{"compound": "monoclinic C12H14N2O", "space_group": "#4", "method": "r2SCAN+rVV10", "stiffness matrix element C46 [GPa]": 1.0}
{"compound": "Rb5AgBi2", "space_group": "R-3m", "method": "r2SCAN+rVV10", "average Bader volume per Rb atom [Å³]": 33.4, "average Bader volume per Ag atom [Å³]": 38.1, "average Bader volume per Bi atom [Å³]": 66.7}